DFT results

With DFT-r2SCAN, we obtain for chalcopyrite ZnGeAs2 in I-42d an E$_f$ of -0.23 eV per atom. In the lab, ZnGeAs2 (I-42d) shows a formation enthalpy of -73.2 kJ/mol, or -0.19 eV/atom.

With DFT-r2SCAN, we obtain for La8YbHf15Ir16 in P-4m2 an E$_f$ of -0.88 eV per atom.

Calculations on Nd$_2$NiCoO$_6$ in P2$_1$/c with DFT-r2SCAN yield an E$_f$ of -2.50 eV per atom.

Calculations on La$_2$MgNiO$_6$ in R-3 with r2SCAN+U yield an E$_f$ of -2.83 eV per atom.

Calculations on Er$_2$Cu$_3$Si in Pmm2 with DFT-r2SCAN yield an E$_f$ of -0.47 eV per atom.

With r2SCAN+rVV10, we obtain for Li$_2$PdBr$_4$ in Cmce an E$_f$ of -1.15 eV per atom.

Calculations on CdZnS$_2$ in P-4m2 with r2SCAN+rVV10 yield an E$_f$ of -0.86 eV per atom.

With DFT-r2SCAN, we obtain for Sr9Ge5 in P63/m an E$_f$ of -0.60 eV per atom.

Calculations on KLi$_2$PTe$_4$ in I-42m with r2SCAN+rVV10 yield an E$_f$ of -0.66 eV per atom.

With DFT-r2SCAN, we obtain for Ba$_3$SrZrN$_4$ in P-1 (without spin polarization) an E$_f$ of -1.06 eV per atom.

With DFT-r2SCAN, we obtain for CaLaScSi$_2$ in P4/mbm an E$_f$ of -0.65 eV per atom.

With DFT-r2SCAN, we obtain for WBe16Sn7Ge8As32 in P-4 an E$_f$ of -0.20 eV per atom.

Calculations on ScMn$_2$B$_2$ in I4/mmm with DFT-r2SCAN yield an E$_f$ of -0.49 eV per atom.

With HSE06+D3, we obtain for BiSb3Se6 in R3m an E$_f$ of -0.30 eV per atom.

With r2SCAN+rVV10, we obtain for InSnSe in R-3m an E$_f$ of -0.36 eV per atom.

Calculations on olivine-type LiCoAsO₄ with r2SCAN+rVV10 yield an E$_f$ of -1.63 eV per atom.

With DFT-r2SCAN, we obtain for Li$_2$HfWO$_6$ in Pc an E$_f$ of -2.74 eV per atom.

With DFT-r2SCAN, we obtain for Ba$_4$Hf$_3$O$_{10}$ in I4/mmm an E$_f$ of -3.56 eV per atom.

Calculations on Ca7Mg4VO12 in P3m1 with PBE0 yield an E$_f$ of -2.83 eV per atom.

With r2SCAN+rVV10, we obtain for spinel Lu$_2$CdS$_4$ an E$_f$ of -1.92 eV per atom.

Calculations on Mg$_2$Rh$_3$As$_3$ in Immm with DFT-r2SCAN yield an E$_f$ of -0.47 eV per atom.

Calculations on Zr$_5$Sn$_3$C in P6$_3$/mcm with r2SCAN+rVV10 yield an E$_f$ of -0.81 eV per atom.

With DFT-r2SCAN, we obtain for SrPd$_2$Al$_5$ in Immm an E$_f$ of -0.66 eV per atom.

Calculations on Tl$_4$P$_2$O$_7$ in P-3m1 with DFT-r2SCAN yield an E$_f$ of -1.79 eV per atom.

With r2SCAN+rVV10, we obtain for Mg$_4$Te$_3$Se in I-42m an E$_f$ of -1.12 eV per atom.

With DFT-HSE06, we obtain for Ag2MgGeTe4 in I-42m an E$_f$ of -0.37 eV per atom.

With DFT-r2SCAN, we obtain for MnIrAl$_2$ in P4/mmm an E$_f$ of -0.65 eV per atom.

Calculations on Ti$_6$GaC$_4$ in Cmcm with DFT-r2SCAN yield an E$_f$ of -0.90 eV per atom.

With r2SCAN+rVV10, we obtain for Cr3TiTe8 in R-3m an E$_f$ of -0.46 eV per atom.

With HSE06+D3, we obtain for P$_4$O$_6$ in P2$_1$/m an E$_f$ of -1.57 eV per atom. In the lab, P4O6 (P21/m) shows a formation enthalpy of -1.6998 eV/atom (derived using P4O10 formation enthalpy of -2983.1 kJ/mol).

With DFT-r2SCAN, we obtain for NaCl-type SrO an E$_f$ of -2.98 eV per atom. Experimentally, it has a formation enthalpy of -589.1 kJ/mol (298 K).

With DFT-r2SCAN, we obtain for Y$_4$Pt$_3$Ga in Pm an E$_f$ of -1.19 eV per atom.